First-principles data

Q: What does r2SCAN+rVV10//rev-vdW-DF2 give for the reaction N(CH3)2* + NH3* → HN(CH3)2* + NH2* on Mo(321) (remark: not checked against measurements)?
A: The reaction energy for separately adsorbed reactants and products is -0.13 eV.

Task: estimate the optB88-vdW//rev-vdW-DF2 result for the reaction AlH3F* + RuF4* → RuHF4* + AlH2F* on Ru(0001) (remark: this method puts whole depositions too far uphill).
Answer: reaction energy for separately adsorbed reactants and products 0.46 eV